HSE06 at r2SCAN's lattice run on diamond cubic silicon, Li_{i}-In_{Si} associate, q = 0, C3v finished: mean Li–Si distance over 3 neighbors of the defect Li atom in a 64-site cell with one k-point = 2.481 Å